{"formula": "As2CoZr6", "sg": "P-62m", "xc": "DFT-PBEsol", "shear modulus [GPa]": 71, "Young's modulus [GPa]": 182}
{"formula": "AlFeMn", "sg": "P6_3/mmc", "xc": "DFT-r2SCAN", "shear modulus [GPa]": 89, "Young's modulus [GPa]": 220}
{"formula": "C3MoTi3", "sg": "Cmcm", "xc": "DFT-PBEsol", "shear modulus [GPa]": 150, "Young's modulus [GPa]": 374}
{"formula": "Al6FeGa2", "sg": "P4/nbm", "xc": "DFT-r2SCAN", "shear modulus [GPa]": 39, "Young's modulus [GPa]": 102}
{"formula": "double perovskite CaIrO6Sr2", "xc": "DFT-r2SCAN", "shear modulus [GPa]": 59, "Young's modulus [GPa]": 152}
{"formula": "cubic BaO3Os", "xc": "DFT-r2SCAN", "shear modulus [GPa]": 100, "Young's modulus [GPa]": 256}
{"formula": "B4Mo2Ti3W", "sg": "Amm2", "xc": "DFT-r2SCAN", "shear modulus [GPa]": 198, "Young's modulus [GPa]": 474}
{"formula": "ordered Zr0.125Ti0.875V2O7", "sg": "R-3", "xc": "DFT-r2SCAN", "shear modulus [GPa]": 37, "Young's modulus [GPa]": 70}
{"formula": "Ni7RhGe8", "sg": "P-1", "xc": "DFT-r2SCAN", "shear modulus [GPa]": 70, "Young's modulus [GPa]": 183}
{"formula": "Heusler Cu2TiIn", "sg": "Fm-3m", "xc": "DFT-r2SCAN", "shear modulus [GPa]": 53, "Young's modulus [GPa]": 141}
{"formula": "Al2CCoHf3", "sg": "Fd-3m", "xc": "DFT-r2SCAN", "shear modulus [GPa]": 119, "Young's modulus [GPa]": 289}
{"formula": "Hf3O12SnSr4", "sg": "P-1", "xc": "DFT-r2SCAN", "shear modulus [GPa]": 94, "Young's modulus [GPa]": 237}
{"formula": "AlCdInS4", "sg": "I-4", "xc": "r2SCAN+rVV10", "shear modulus [GPa]": 18, "Young's modulus [GPa]": 47}
{"formula": "Ga3LaMg", "sg": "I-4m2", "xc": "DFT-r2SCAN", "shear modulus [GPa]": 38, "Young's modulus [GPa]": 96}
{"formula": "SrEr2Se4", "sg": "P2/m", "xc": "r2SCAN+rVV10", "shear modulus [GPa]": 31, "Young's modulus [GPa]": 75}
{"formula": "Zr3Cu4Ge2", "sg": "P-62m", "xc": "DFT-r2SCAN", "shear modulus [GPa]": 79, "Young's modulus [GPa]": 200}